| Formula | Symmetry | Case | Theory | Remark | Result |
|---|---|---|---|---|---|
| gallium antimonide-I | - | +2.4% isotropic strain within the (110) plane | DFT (r2SCAN) | - | energy relative to the unstrained structure 11.16 meV atom⁻¹; mean biaxial stress (tension positive) 2.549 GPa |
| zinc oxide | F$\bar{4}$3m | ε$_{biax}$ = -1.5% in the (111) plane, all other strains zero | PET-OMat-S (machine-learned potential) | - | energy relative to the unstrained structure 5.297 meV atom⁻¹; mean biaxial stress (tension positive) -4.712 GPa |
| MoSeTe | P-3m1 | +2% biaxial strain in the (0001) plane | PBE+D3(BJ) | - | energy relative to the unstrained structure 9.443 meV atom⁻¹; mean biaxial stress (tension positive) 3.450 GPa |
| WZrS4 | P-6m2 | -1.5% biaxial strain in the (0001) plane | PBE+D3(BJ) | - | energy relative to the unstrained structure 6.269 meV atom⁻¹; mean biaxial stress (tension positive) -3.589 GPa |
| WMo$_{2}$ | Fmmm | +0.75% isotropic strain within the (001) plane | EAM (force field) | - | energy relative to the unstrained structure 2.639 meV atom⁻¹; mean biaxial stress (tension positive) 3.525 GPa |
| alpha-tantalum hemicarbide | - | -1.2% isotropic strain within the (0001) plane | PET-MAD-S 1.6 (machine-learned potential) | - | energy relative to the unstrained structure 5.613 meV atom⁻¹; mean biaxial stress (tension positive) -5.436 GPa |
| Cd$_{5}$S$_{2}$SeTe$_{2}$ | I$\bar{4}$m2 | uniaxial strain ∥ [001]: +2.4%, transverse dimensions constant | SevenNet-l3i5 (machine-learned potential) | - | energy relative to the unstrained structure 2.862 meV atom⁻¹; uniaxial stress (tension positive) 1.232 GPa |
| zinc-blende ZnS | F-43m | -1% biaxial strain in the (111) plane | CHGNet 0.3.0 (machine-learned potential) | - | energy relative to the unstrained structure 1.325 meV atom⁻¹; mean biaxial stress (tension positive) -1.143 GPa |
| MoP | P63/mmc | +2% biaxial strain in the (0001) plane | SevenNet-l3i5 (machine-learned potential) | - | energy relative to the unstrained structure 3.653 meV atom⁻¹; mean biaxial stress (tension positive) 1.998 GPa |
| TaNb$_{3}$P$_{4}$ | Pm | -0.5% uniaxial deformation along [001] | PET-OMAD-S (machine-learned potential) | - | energy relative to the unstrained structure 0.253 meV atom⁻¹; uniaxial stress (tension positive) -0.942 GPa |
| high quartz (silica) | - | -1.5% isotropic strain within the (11$\bar{2}$0) plane | DFT-PBE | doubtful | energy relative to the unstrained structure 4.191 meV atom⁻¹ |
| Cd$_{4}$S$_{3}$Te | Amm2 | +3% isotropic strain within the (010) plane | DFT-PBE | doubtful | energy relative to the unstrained structure 11.12 meV atom⁻¹ |